Simulation summary

Within r²SCAN, Sc-site Si at the [001] symmetric tilt Σ5 (310) boundary in the L1₂ intermetallic Al3Sc (substitutional at the most open Sc site, one solute per 1.06 nm²) (remark: not checked against measurements) is found to have an E_seg relative to a substitutional site in bulk Al3Sc (negative if bound) of -0.71 eV.